Calculated properties

Compound & Case & Theory & Remark & Solute binding energy relative to a substitutional site in bulk CoSi2, negative if bound [eV] \\
\hline
Ti substituting for Si at the Σ11 (113)[1-10] symmetric tilt grain boundary in fluorite CoSi2 & substituting on the most open Si site, one solute atom per 0.94 nm² & r2SCAN & not checked against measurements & 0.00 \\